According to r2SCAN, vanadium diffusion by exchange with a vacancy in rhodium silicide (#62) (replacing rhodium, paired with a rhodium vacancy, b the shortest and c the longest axis) has a QTAIM charge of V in the ground-state configuration of 1.02 e, a V magnetic moment in the lowest-energy configuration of 1.82 μB, a relaxation volume in the lowest-energy state of -2.3 Å^3, a nearest vanadium-silicon separation in the lowest-energy state of 2.45 Å and a nearest vanadium-rhodium separation in the lowest-energy state of 2.79 Å. According to r2SCAN, cleavage through a sheet of V on Ru sites in the (0001) plane of Ru (P63/mmc) (3.95 V per nm² or 1 per 4 primitive cells of the plane, neutral cell, cut between atomic planes 2.13 Å apart, with V on the relaxed surface after cleaving) (remark: r2SCAN probably overstates the clean faces' magnetism) has a partial charge on vanadium from Bader analysis of 1.06 e, a minimum V-Ru distance of 2.51 Å, a vertical position of V with respect to the outermost host atom (positive outward) of -0.07 Å and a V site moment, m(V) of 0.41 μB.